compound & symmetry & theory & remark & formation energy [eV/atom] \\
\hline
Ta2SnO6 & C2/m & DFT (PBEsol) & - & -2.50 \\
Mg3Y3PtPd2 & P-62m & DFT (PBEsol) & - & -0.75 \\
Sr$_{2}$CaLaNi$_{8}$ & R3m & DFT (PBEsol) & - & -0.11 \\
Ac2S2Te & P-3m1 & r2SCAN+SOC & - & -2.39 \\
MnPtSe$_{4}$ & C2/m & hybrid DFT (HSE06) & not the ground state; doubtful: it includes the strain energy of another functional's geometry & -0.47 \\
Cu$_{8}$Ti$_{3}$ & C2/m & optPBE-vdW & doubtful: it includes the strain energy of another functional's geometry & -0.04 \\
ScZrSe$_{3}$ & P-6c2 & DFT (PBEsol) & - & -1.53 \\
Ba2Bi2S5 & C2/m & DFT (r2SCAN) & - & -1.30 \\